| Compound | Case | Theory | Remark | Result |
|---|---|---|---|---|
| (10-10)-oriented AlN whose outermost Al atoms each carry one OH and whose outermost N atoms each carry one H | Si atom (in Cl3Si; bonded to 3 Cl, and to O of the surface) of reacted SiCl4 (split into Cl3Si (on O) and Cl (with no bond to the surface)), adsorbed at an areal density of 1.08/nm² | r2SCAN ΔSCF on r2SCAN+rVV10 geometries | not checked against measurements; the surface is metastable, as it has a lower form; other products may be lower | E_B(Si 2p3/2) − E_B(Si 2p3/2 of Si bonded to 4 Cl in gas-phase SiCl4) -2.40 eV; Si 2p3/2 CLS in the initial-state approximation, relative to Si bonded to 4 Cl in an isolated SiCl4 molecule -1.55 eV; Si 2p3/2 final-state shift (screening part only) vs. Si bonded to 4 Cl in SiCl4(g) -0.85 eV |
| bare alpha-Al2O3 (0001) | Si atom (in C3H9Si; bonded to 3 C, and to O of the surface) of the adsorbed product of the step SiMe3Cl → SiMe3* + Cl*, adsorbed at an areal density of 0.73/nm² | r2SCAN ΔSCF on r2SCAN+rVV10 geometries | not checked against measurements; the product may have lower forms | Si 2p3/2 binding energy shift relative to Si bonded to 3 C and one Cl in gas-phase SiMe3Cl -0.99 eV; initial-state part of the Si 2p3/2 shift (relative to Si bonded to 3 C and Cl in gaseous SiMe3Cl) -0.13 eV; final-state (screening) part of the Si 2p3/2 shift (relative to Si bonded to 3 C and Cl in gaseous SiMe3Cl) -0.86 eV |
| SiO2 (amorphous, dried, strained and exposed Si, free OH: 1.4/nm²) | Si atom (in Cl3Si; bonded to 3 Cl, and to O of the surface) of reacted SiHCl3 (split into Cl3Si (on O) and H (on Si)), adsorbed at an areal density of 0.69/nm² | PBEsol ΔSCF on r2SCAN+rVV10 geometries | not checked against measurements; one small patch, and a learned potential made the glass; the surface is metastable, as it has a lower form; other products may be lower | Si 2p3/2 CLS (ref. Si bonded to H and 3 Cl in SiHCl3 gas) -0.29 eV |
| pristine Ru(0001) | Si atom (bonded to 3 Ru of the surface) of intact adsorbed SiH3, adsorbed at an areal density of 0.99/nm² | r2SCAN ΔSCF on r2SCAN+rVV10 geometries | not checked against measurements; at best metastable, as a reacted form is lower | Si 2p3/2 CLS relative to Si coordinated to 4 H in an isolated SiH4 molecule, with the pre-adsorption surface work function added -2.96 eV; Si 2p3/2 BE shift due to initial-state effects, relative to Si with bonds to 4 H in SiH4 vapor, with the adsorbate-free surface's WF added 1.30 eV; Si 2p3/2 binding-energy shift due to final-state effects, relative to silicon bonded to 4 hydrogen atoms in gaseous SiH4, after adding the work function of the surface without adsorbates -4.26 eV |